Simulation summary

When the gas-phase dissociation OSiMe3 → Si(O)Me2 + CH3 (parent molecule: trimethylsiloxyl radical) is calculated with r2SCAN-D4//ωB97X-D3(BJ) (remark: not checked against measurements), the bond dissociation energy at 0 K is 1.06 eV. When the gas-phase reaction OCHNCO → NCHO + CO is calculated with a collision-limit estimate on r2SCAN-D4//PBE0-D3(BJ) with Lindemann falloff (remark: not checked against measurements; the products need a change of spin), the log10 of the upper limit to the rate constant in s⁻¹ at 300 °C in 100 Pa of N<sub>2</sub> is -18.4. When the gas-phase reaction Mo(NtBu)2(StBu)2 → Mo(NtBu)2(SH)(StBu) + Me2C=CH2 is calculated with ωB97M-V//PBE0-D3(BJ) (remark: not checked against measurements), the ΔH(298 K) of reaction is 79.9 kJ mol⁻¹, the ΔG<sub>rxn</sub> at 298 K and 1 bar is 19 kJ mol⁻¹, the ΔG<sub>rxn</sub> at 500 K and 1 bar is -24 kJ mol⁻¹ and the ΔG<sub>rxn</sub> at 700 K and 1 bar is -67 kJ mol⁻¹. When a neutral Mg atom interacting with a neutral Ca atom in vacuum (pair energy minus the sum of the isolated-atom energies, lowest state found) is calculated with scalar-relativistic Hartree-Fock (remark: not checked against measurements), the interaction potential at an internuclear distance of 0.4 Å is 1128.8 eV, the interaction potential at an internuclear distance of 0.45 Å is 816.8 eV, the interaction potential at an internuclear distance of 0.5 Å is 600.9 eV, the interaction potential at an internuclear distance of 0.6 Å is 348.2 eV, the interaction potential at an internuclear distance of 0.7 Å is 220.2 eV and the interaction potential at an internuclear distance of 0.8 Å is 150.0 eV. When the reaction O-H* + HfCpCl3 → O-Hf(C5H5)Cl2* + HCl (HfCpCl3 = trichloro(cyclopentadienyl)hafnium) at a full inhibitor layer of bis(dimethylamino)dimethylsilane (bound by SiMe2(NMe2)2 + H* → SiC4H12N* + C2H7N; 1.7 per nm²) on amorphous HfO2 with 6.7 OH per nm² (1.19 nm² cell) is calculated with ωB97M-V//r2SCAN+rVV10 (remark: not checked against measurements; one patch of a glass that a learned potential made), the reaction energy from the separated reactants to the separated products is 0.54 eV. We ran rev-vdW-DF2 on the elementary step CH<sub>3</sub>C* + * → CH<sub>2</sub>C* + H* on Mo(111) and found that its transition-state C–H bond length for the bond being broken is 1.54 angstrom, its rigid-slab imaginary frequency at the first-order saddle point, given as a positive number is 985 cm-1, its net atomic Bader charges summed over the adsorbate in the transition state is -1.20 e and its zero-point vibrational energy correction to the forward reaction barrier is -0.13 eV. When the reaction BH2N(C(CH3)(NCH3))(CH3)* → BHN(C(CH3)(NCH3))(CH3)* + H* on Ni(111) is calculated with harmonic transition-state theory on r2SCAN+rVV10//rev-vdW-DF2 (remark: the same calculation in rev-vdW-DF2 missed its lab check on barriers), the log10 k<sub>fwd</sub> (s⁻¹) at 200 °C is 10.5, the log10 k<sub>fwd</sub> (s⁻¹) at 300 °C is 11.1, the log10 k<sub>fwd</sub> (s⁻¹) at 400 °C is 11.5, the lg(k<sub>rev</sub>/s⁻¹) at 300 °C, site-normalised, unit coverages is 10.8 and the reactive sticking coefficient at 300 °C (log10) is 0.0. When wurtzite-structure Al<sub>0.75</sub>Sc<sub>0.25</sub>N with 16.7% of its cation sites occupied by Ga ((0001) epitaxial film, 0% biaxial strain, alloy modeled by one Al<sub>28</sub>Sc<sub>12</sub>Ga<sub>8</sub>N<sub>48</sub> SQS) is calculated with r2SCAN+rVV10, the mean Bader charge on Al atoms is 2.50 e, the mean Bader charge on Ga atoms is 1.65 e, the mean Bader charge on Sc atoms is 1.89 e and the mean Bader charge on N atoms is -2.20 e. When the aqueous cleavage of the Si-Si bond of Si(SiH3)2(OH)-SiH3 (a cluster model of silicon) by water (helped by NH3) (3 further explicit waters, etchant at 1 mol/L, associative path) is calculated with LC-ωPBE-D3(BJ)/SMD//B3LYP-D4 (remark: this method missed its lab check), the G(reactant complex) − G(separated reactants) at 25 °C is 16.5 kJ mol⁻¹, the Gibbs free energy of the first transition state (Si-O bond formation and H transfer) relative to the separated reactants at 25 °C is 68.0 kJ mol⁻¹, the ΔG of the first intermediate (adduct) vs. separated reactants at 25 °C is 59.6 kJ mol⁻¹, the relative free energy of the bond-cleaved second intermediate bearing a new group on its center (25 °C, sum of isolated reactants set to zero) is 53.7 kJ mol⁻¹, the ΔG‡ for H transfer via TS3 measured from the separated reactants at 25 °C is 51.9 kJ mol⁻¹ and the Gibbs free energy change from the separated reactants to the product complex at 25 °C is -62.8 kJ mol⁻¹. When the reaction Si-N + CH3OH → Si-OCH3 + H-N of one molecule with one Si-N bond in hydrogenated amorphous silicon carbonitride (SiCN:H) with 39% H (modelled as Si36N22C28H54) (at one 1.72 Å bond picked as typical, with the attacked Si bonded to 2 N and 2 C, and the leaving N to 3 Si at angles of 113° and 121° to the bond, before the molecule comes) is calculated with r2SCAN+rVV10 (remark: the glass is a bond-switching model), the QTAIM charge of the attacked Si center is 2.95 e and the net atomic charge of the leaving N from Bader analysis is -2.33 e. We ran PBEsol ΔSCF on r2SCAN+rVV10 geometries on a surface O atom (bonded to Si, and to W of the adsorbate; 0.4 Å below the adsorbate-free surface's top heavy atom; one of 3 alike) beside the adsorbed product of the step O-H* + (O)2WF4* → (O)3WF3* + HF (earlier: WF6 binds at O-H and loses F as HF, then the grafted group loses F as HF to another O-H) on non-crystalline SiO<sub>2</sub> carrying 4.1 OH per nm² of surface (adsorbate coverage of 0.69 per nm²) (remark: its lab check passed, but had no case like this; one small patch, and a learned potential made the glass; the surface is metastable, as it has a lower form; the product may have lower forms) and found that its E<sub>B</sub>(O 1s) (adsorbate-free surface E<sub>vac</sub> = 0, calibrated to one experimental line) is 537.75 eV and its E<sub>B</sub>(O 1s) − E<sub>B</sub>(substrate O 1s) is -0.41 eV. We ran r²SCAN on Co substituting for Si at the (112)[1-10] symmetric tilt grain boundary in C11b MoSi2 (1.22 solute atoms per nm²) (remark: not checked against measurements) and found that its segregation energy from the same sort of site in bulk MoSi<sub>2</sub> (negative if bound) at the most stable site is -1.10 eV.